Q: What does HSE06 give for a (100) slab of HgTl$_4$S$_2$ (space group No. 2) (film 3.9 angstroms in thickness)?
A: The surface formation energy is 0.14 J/m^2.

Q: What does MS0 give for neutral interstitial Sb in Sr$_2$YRh$_4$Sb$_3$ (space group No. 115) (30-site supercell, all Δμ = 0 relative to the elemental phases) (remark: doubtful: it includes the strain energy of another functional's geometry)?
A: The defect formation energy is 1.09 eV.

Task: estimate the GGA-PBEsol result for Ag$_3$Cu$_2$ (space group No. 166).
Answer: ΔH$_f$ 0.09 eV atom⁻¹

Q: What does r²SCAN give for a (001) slab of Rb$_2$VSe$_5$ (space group No. 5) (film 14.8 angstroms in thickness) (remark: not the ground state)?
A: The ionisation energy is 4.27 eV.